Simulation summary

the reaction CH3CO* + O* → CH2CO* + OH* on Ru(0001); optB88-vdW//rev-vdW-DF2 (remark: the same calculation in rev-vdW-DF2 missed its lab check; the barrier may be too low, as DFT didn't follow the whole path); activation barrier from the separately adsorbed reactants 1.45 eV
elementary step *MoOF₄ + *AlH₂ → *MoOF₃ + *AlH₂F on the Mo(110) surface; r²SCAN+rVV10//rev-vdW-DF2 (remark: the same calculation in rev-vdW-DF2 missed its lab check); activation barrier from the separately adsorbed reactants 0.28 eV